Computed values

Q: What does optB88-vdW give for rhombohedral SbScSe2Te [R3m]?
A: The effective mass of electrons is 0.56 mₑ.

Task: estimate the PBE result for monoclinic KAu3S2 [C2/m] (ε_biax = -2.25% in the (001) plane).
Answer: effective mass of electrons 0.39 mₑ

Task: estimate the r²SCAN+rVV10 result for orthorhombic Al3PAsSb [Imm2] (remark: doubtful).
Answer: effective mass of electrons 0.33 mₑ

Task: estimate the LDA result for trigonal ordered Mg0.25Zn0.75O [P3m1] (-0.8% uniaxial strain parallel to [1-100]).
Answer: effective mass of electrons 0.21 mₑ

Task: estimate the optB88-vdW result for orthorhombic strontium disilicide (SrSi2) [Pnma].
Answer: effective mass of electrons 0.35 mₑ

Task: estimate the LDA result for a sheet of BiSbS3.
Answer: effective mass of electrons 0.14 mₑ

Task: estimate the PBEsol result for RbMg4ScAs4 [P2/m] (+1% biaxial strain in the (001) plane).
Answer: effective mass of electrons 0.40 mₑ

Q: What does PBE+D3(BJ) give for trigonal In3GaSe3S [P3m1] (ε_biax = -3% in the (0001) plane)?
A: The effective mass of electrons is 0.12 mₑ.